First-principles data

According to DFT (r2SCAN), K2MgGeSe4 in I-42m, #121 (remark: doubtful) has a hole effective mass (harmonic mean over directions) of 1.262 m₀.